DFT results

Crystal	System	Functional	Remark	Result
amorphous InGaZnO$_4$ generated with a cooling rate of 270 K/ps	O atom (bonded to 1 In, 1 Ga and 1 Zn; 3.59 Å from the defect) at interstitial H (charge -1; as a hydroxyl; nearest metals Ga at 2.3 Å, Ga at 2.3 Å, Zn at 2.4 Å, Zn at 2.5 Å and In at 3.2 Å)	LAK on r2SCAN geometries	such values missed their lab check; a learned potential made the glass; metals trap two of the electrons, and in HSE06 such forms are almost never as stable as charge +1; includes a lasting rearrangement of the glass	¹⁷O QCC (C_Q) 3.73 MHz
amorphous In-Ga-Zn oxide (In:Ga:Zn = 1:1:4)	O atom (bonded to 2 Ga and 1 Zn; 2.97 Å from the defect) at an O vacancy holding one H (charge -1; as H on metal; the missing O was bonded to 2 Ga and 1 Zn; nearest metals Ga at 1.8 Å, Zn at 1.9 Å, Ga at 2.7 Å, Ga at 3.1 Å and Ga at 3.4 Å)	HSE06 on r2SCAN geometries	such values missed their lab check; a learned potential made the glass; it may ionize in a larger cell; metals trap two of the electrons, and in HSE06 such forms are almost never as stable as charge +1	¹⁷O QCC (C_Q) 4.99 MHz
amorphous ternary oxide containing indium and gallium in a mole ratio of 1 to 2	O atom (bonded to 2 In and 2 Ga; 3.98 Å from the defect) at interstitial H (charge -1; as H on metal; nearest metals Ga at 1.8 Å, In at 1.9 Å, In at 2.7 Å, Ga at 2.9 Å and Ga at 3.4 Å)	LAK on r2SCAN geometries	such values missed their lab check; a learned potential made the glass; usually not the lowest form at this charge	¹⁷O QCC (C_Q) 1.68 MHz
amorphous In-Zn oxide (In:Zn = 1:1)	O atom (bonded to 1 In and 2 Zn at 1.87 to 2.10 Å), defect-free, quenched sample 4	r²SCAN	such values missed their lab check; a learned potential made the glass	¹⁷O QCC (C_Q) 4.17 MHz; quadrupolar asymmetry 0.70
amorphous multicomponent oxide with In, Ga and Zn cations in a mole ratio of 1:3:6	O atom (bonded to 1 Ga and 3 Zn at 1.85 to 2.13 Å), quenched, defect-free, sample ID 4	r2SCAN with semicore states	such values missed their lab check; a learned potential made the glass	¹⁷O QCC (C_Q) 1.85 MHz
amorphous Ga$_2$O$_3$	O atom (bonded to 3 Ga; 3.03 Å from the defect) at an O vacancy (charge +2; the missing O was bonded to 3 Ga; nearest metals Ga at 2.3 Å, Ga at 2.4 Å, Ga at 2.7 Å, Ga at 3.0 Å and Ga at 3.3 Å)	LAK on r2SCAN geometries	such values missed their lab check; a learned potential made the glass	¹⁷O QCC (C_Q) 4.10 MHz
amorphous ternary oxide containing indium and gallium in a mole ratio of 3 to 1	O atom (bonded to 2 In and 1 Ga; to 3 In and 1 Ga without the defect; 2.26 Å from the defect) at an O vacancy (charge 0; the missing O was bonded to 3 In and 1 Ga; nearest metals Ga at 1.5 Å, In at 1.8 Å, In at 2.4 Å, In at 3.3 Å and Ga at 3.3 Å)	HSE06 on r2SCAN geometries	such values missed their lab check; a learned potential made the glass	¹⁷O QCC (C_Q) 4.99 MHz
amorphous multicomponent oxide with In, Ga and Zn cations in a mole ratio of 1:4:1	O atom (bonded to 1 In, 1 Ga and 1 Zn at 1.87 to 2.21 Å), quenched, defect-free, sample ID 1	r²SCAN	such values missed their lab check; a learned potential made the glass	¹⁷O QCC (C_Q) 4.65 MHz; quadrupolar asymmetry 0.47